Q: What does DFT (PBE) give for Al2NbTi (space group #47) (external pressure of 3 GPa)?
A: The cell volume per atom is 16 Å³ per atom.

Task: estimate the PBE+U result for Mg2CoTa2O8 (space group C2/c).
Answer: cell volume per atom 11 Å³ per atom

Q: What does DFT (LDA) give for WSeTe (space group #187)?
A: The cell volume per atom is 22 Å³ per atom.

Task: estimate the DFT (PBE) result for ZnSiN2 (space group #156) (external pressure of 1.5 GPa).
Answer: cell volume per atom 11 Å³ per atom